First-principles data

| crystal | system | functional | remark | C_Q (e²qQ/h) of ¹¹⁵In [MHz] | asymmetry parameter η of the electric field gradient tensor |
|---|---|---|---|---|---|
| InGaZnO₄ (amorphous, low density, 4.75 g/cm³) | In atom (bonded to 3 O and 1 H; to 4 O without the defect; 1.96 Å from the defect) at an O vacancy holding one H (charge -1; as H on metal; the missing O was bonded to 2 In and 1 Ga; nearest metals Ga at 1.9 Å, In at 2.0 Å, In at 3.1 Å, Zn at 3.1 Å and In at 3.8 Å) | DFT-r2SCAN | such values missed their lab check, which had only other elements; a learned potential made the glass; it may ionize in a larger cell; metals trap two of the electrons, and in HSE06 such forms are almost never as stable as charge +1 | 325 | 0.84 |